Computed values

Formula & Symmetry & Method & Remark & E$_{f}$ [eV/atom] \\
\hline
BaZrN$_{2}$ & I$\bar{4}$2d, tetragonal & DFT-r2SCAN & - & -1.5 \\
Sc$_{3}$Ir$_{2}$Ni & P4/mmm, tetragonal & DFT-r2SCAN & - & -0.9 \\
InAl$_{5}$As$_{6}$ & Pm, monoclinic & TPSS & doubtful: it includes the strain energy of another functional's geometry & -0.4 \\
W3Fe4Ga & Pmmm & DFT-r2SCAN & - & 0.2 \\
Ag$_{2}$HgSI$_{2}$ & Cmc2$_{1}$, orthorhombic & DFT (LDA) & doubtful: it includes the strain energy of another functional's geometry & -0.3 \\
GaAlTe$_{3}$ & Cc, monoclinic & DFT-PBEsol & - & -0.3 \\
Y2InN & Cmcm & r2SCAN+D3(BJ) & - & -1.3 \\
ScIn$_{3}$Bi$_{2}$O$_{4}$ & Amm2, orthorhombic & DFT-r2SCAN & - & -1.4 \\
SnGeSeTe & Cc & DFT-HSE06 & doubtful: it includes the strain energy of another functional's geometry & -0.2 \\
CsMgI$_{3}$ & P6$_{3}$/mmc, hexagonal & DFT-r2SCAN & - & -1.6 \\
Co$_{6}$Mg$_{3}$Al$_{2}$Si & Immm, orthorhombic & DFT-PBEsol & - & -0.3 \\
TaNb4Se2S2 & C2/m & BEEF-vdW & doubtful: it includes the strain energy of another functional's geometry & -0.7 \\
Ag$_{2}$Cu$_{2}$In & R$\bar{3}$m, rhombohedral & DFT (LDA) & doubtful: it includes the strain energy of another functional's geometry & 0.2 \\
Rb$_{2}$AuCl & R$\bar{3}$m, rhombohedral & optB88-vdW & doubtful: it includes the strain energy of another functional's geometry & -1.3 \\
Hg5SeTe4 & I-4 & DFT-PBEsol & - & -0.2 \\
MgPd2Sb & Fm-3m & DFT (LDA) & doubtful: it includes the strain energy of another functional's geometry & -0.6 \\